First-principles data

V_O+H complex in a-InZnO with In:Zn = 1:5, mean over sites
functional: DD-PBE0
remark: a learned potential made the glass; not checked against measurements; leaves out sites that trap nothing, so probably too deep for the whole film; some of its traps are shallow in r2SCAN, and may ionise in a larger cell
transition level (-/+) below E$_c$: -0.54 eV
position of the +1/-1 charge-state transition below the conduction band bottom, once each charge state has taken any downhill hop: -0.59 eV

reaction Al(CH3CH(CH2)CH3)3F* + TiF3* → Al(CH3CH(CH2)CH3)2F* + Ti(CH3CH(CH2)CH3)F3* on Al-terminated γ-TiAl(110)
functional: RPBE//rev-vdW-DF2
remark: may include the slab's own magnetism
ΔE‡ from the separately adsorbed reactants: 0.55 eV

gaseous V(SH)4, name: tetrakis(sulfanyl)vanadium
functional: ωB97X-D3(BJ)
r(V-S) (center to ligand): 2.199 angstrom
narrowest S–V–S angle: 108 °
widest angle at vanadium between two V–S bonds: 112 °

a-InGaZnO (In:Ga:Zn = 3:1:1), H atom (neighbours Ga at 1.58 Å (which has 3 O), In at 2.23 Å (4 O); nearest O at 2.29 and 2.47 Å) at an O vacancy holding one H (charge 0; as H on metal; the missing O was bonded to 2 In, 1 Ga and 1 Zn; nearest metals In at 2.0 Å, In at 2.1 Å, In at 2.5 Å, Zn at 2.6 Å and Ga at 3.2 Å)
functional: LAK on r²SCAN geometries
remark: a learned potential made the glass; this form is never the stable one in HSE06
local s spin magnetization inside the PAW sphere: 0.012 electrons

SiCl$_3$CH$_3$_ads → SiCl$_2$CH$_3$_ads + Cl_ads on silicon-terminated tetragonal WSi$_2$(112)
functional: r²SCAN+rVV10//rev-vdW-DF2
remark: not checked against measurements
energy change of the surface reaction, each species adsorbed on its own: -1.46 eV

amorphous HfO$_2$ film between (0001)-oriented ruthenium electrodes, Hf atom (bonded to 6 O at 2.01 to 2.36 Å and 1 Ru at 2.86 Å; 2.7 Å into the amorphous HfO2 from the electrode's outer plane) in a stack
functional: LAK ΔSCF on r²SCAN geometries
remark: atoms' shifts narrowly missed their lab check; one small model of the interface; the stack has a lower, rebuilt form; the shift's zero is unsure by a few tenths of an eV; the frozen core made Hf's shifts 21% too large in test molecules
Hf 4f BE shift (reference: mean peak position in amorphous HfO$_2$, 3–5.5 Å from the metal): -0.43 eV

gas-phase reaction ZrFCl3 → ZrFCl2 + Cl
functional: PBE0-D3(BJ)
reactant Zr-Cl distance to the leaving group: 2.324 angstrom
summed Wiberg-Mayer bond order to the departing ligand: 1.04
relaxed force constant of the bond that breaks: 247 N/m
Q$_{Bader}$(L), L = leaving ligand, reactant geometry: -0.60 e
unrelaxed electronic dissociation energy: 507 kJ mol⁻¹

a-InGaZnO (In:Ga:Zn = 2:1:2), 12 O atoms (those within 4 Å of the defect) at interstitial H (charge -1; as H on metal; nearest metals Zn at 1.6 Å, Ga at 1.8 Å, In at 3.0 Å, Zn at 3.5 Å and In at 3.5 Å)
functional: r2SCAN
remark: not checked against measurements; a learned potential made the glass; usually not the lowest form at this charge; includes a lasting rearrangement of the glass; without the cell's charged background, about 0.2 eV higher per unit of positive charge
average initial-state O 1s BE shift vs. the same atoms in the defect-free cell: 0.06 eV